* LiSiSe2 (No. 13): r²SCAN+rVV10 average volume per atom 22.0 Å³/atom
* Cs2Au2TiTe4 (P42/mcm): hybrid DFT (HSE06) calculated VBM–CBM gap 1.24 eV
* Nb2Fe3Co9P7 (No. 174): DFT (r2SCAN) formation enthalpy -0.60 eV atom⁻¹
* V2Mo3O12 (No. 1): r²SCAN+U magnetization M 0.00 μ_B/atom
* SrPbHfGeO6 (No. 216): DFT (r2SCAN) calculated min. direct gap 4.39 eV
* Ba2MgH2Se2 (No. 139): hybrid DFT (HSE06) average volume per atom 23.6 Å³/atom
* CsBe4As3 (No. 166): r²SCAN+rVV10 ρ 4.43 g/cm3, cohesive energy (E_coh) 3.48 eV atom⁻¹
* Sr2HfSiO6 (Fm-3m), (110) surface: DFT (r2SCAN) surface energy σ 1.68 J/m^2
* HfZrC (R3m), (10-17) surface: DFT (r2SCAN) surface energy σ 1.99 J/m^2
* RbSr3Cu11GaO16 (Cm): hybrid DFT (HSE06) calculated VBM–CBM gap 2.34 eV
* MgSc2O4 (No. 227): G0W0 from r²SCAN calculated Eg^dir (G0W0+SOC) 6.81 eV, calculated Eg,dir − Eg (G0W0+SOC) 0.00 eV
* Zr19TiSnSb12N3 (No. 149): DFT (PBEsol) average volume per atom 19.9 Å³/atom